DFT results

TaTiVSi6 (space group Fmm2)
functional: DFT (PBEsol)
bulk modulus K: 173 GPa

Hf4GaAlN2 (space group P-6m2)
functional: PET-MAD-S 1.6 (machine-learned potential)
bulk modulus K: 148 GPa

CaLaPdAu (space group F-43m)
functional: DFT (PBEsol)
bulk modulus K: 71 GPa

CoBa2I6 (space group C2/m)
functional: rVV10
bulk modulus K: 22 GPa

HfReSn2S8 (space group C2/m)
functional: PET-MAD-S 1.6 (machine-learned potential)
bulk modulus K: 40 GPa

NiPdIn4 (space group P4/mmm)
functional: DFT (PBEsol)
bulk modulus K: 92 GPa

tantalum tetratelluride (space group P4/mcc)
functional: DFT (PBEsol)
bulk modulus K: 40 GPa

La3LuCo4Si4 (space group I4mm)
functional: DFT (PBEsol)
remark: doubtful: it relaxed to a cell whose proportions differ from the given one's by over 8%
bulk modulus K: 69 GPa

Sc4PAsBi2 (space group P2/m)
functional: DFT (PBEsol)
bulk modulus K: 80 GPa

TiTa2Sb (space group P42/mmc)
functional: SevenNet-0 (machine-learned potential)
bulk modulus K: 188 GPa

CaPbWO6 (space group P312)
functional: DFT (PBEsol)
bulk modulus K: 91 GPa

MoTi3Si4 (space group Pmm2)
functional: DFT (PBEsol)
bulk modulus K: 160 GPa